rock-salt InAs [Fm-3m] by r²SCAN => mean In Bader volume 19.4 Å³, mean As Bader volume 26.5 Å³